According to DFT-PBEsol, the neutral point defect Au_Tm in TmNi4Au (#216) (24-atom cell) has a mean outward relaxation of the nearest neighbours around the defect of -0.025 angstrom and a greatest distance moved by any host atom of 0.032 angstrom.

According to DFT-r2SCAN, a neutral Sn-on-Au antisite (11-fold site) in Ca2Au3Sn2 (C2/m) (42-atom cell) has a mean outward relaxation of the nearest neighbours around the defect of 0.070 angstrom and a greatest distance moved by any host atom of 0.183 angstrom.

At the DFT-r2SCAN level, a neutral Y-on-La antisite (site 5 of 5) in La12Y3Sc (P4/mmm) (32-atom cell) shows a mean outward relaxation of the nearest neighbours around the defect of -0.019 angstrom and a greatest distance moved by any host atom of 0.039 angstrom.

At the DFT-HSE06 level, a neutral As vacancy (site 3 of 3) in Al6PAs5 (C222) (48-atom cell) shows a mean outward relaxation of the nearest neighbours around the defect of -0.268 angstrom and a greatest distance moved by any host atom of 0.346 angstrom.

At the DFT-r2SCAN level, a neutral S vacancy (3-fold site) in In5S8 (I-4m2) (26-atom cell) shows a mean outward relaxation of the nearest neighbours around the defect of 0.314 angstrom and a greatest distance moved by any host atom of 0.336 angstrom.

According to r2SCAN+D3(BJ), a neutral Pt-on-Se antisite (site 4 of 4) in Hf3PtSe8 (P-3m1) (48-atom cell) has a mean outward relaxation of the nearest neighbours around the defect of -0.078 angstrom and a greatest distance moved by any host atom of 0.107 angstrom.

At the DFT-r2SCAN level, the neutral point defect V_Cu (site 3 of 5) in NiCu5 (#38) (36-atom cell) shows a mean outward relaxation of the nearest neighbours around the defect of -0.024 angstrom and a greatest distance moved by any host atom of 0.030 angstrom.

At the DFT-r2SCAN level, a neutral Ni-on-In antisite in NiAgIn4 (P4/mmm) (24-atom cell) shows a mean outward relaxation of the nearest neighbours around the defect of -0.137 angstrom and a greatest distance moved by any host atom of 0.306 angstrom.

At the DFT-r2SCAN level, the neutral point defect Sb_Al (site 4 of 6) in GaAl6As6Sb (#160) (42-atom cell) shows a mean outward relaxation of the nearest neighbours around the defect of 0.290 angstrom and a greatest distance moved by any host atom of 0.298 angstrom.

According to DFT-r2SCAN, the neutral point defect V_Cd in Cs3CdCl5 (#140) (36-atom cell) has a mean outward relaxation of the nearest neighbours around the defect of -0.419 angstrom and a greatest distance moved by any host atom of 1.010 angstrom.

At the DFT-r2SCAN level, a neutral Mg-on-Mn antisite in Li2MgMnF6 (R3) (40-atom cell) shows a mean outward relaxation of the nearest neighbours around the defect of -0.095 angstrom and a greatest distance moved by any host atom of 0.125 angstrom.

According to DFT-r2SCAN, the neutral point defect V_Hf in Hf6In2N (#225) (36-atom cell) has a mean outward relaxation of the nearest neighbours around the defect of 0.193 angstrom and a greatest distance moved by any host atom of 0.193 angstrom.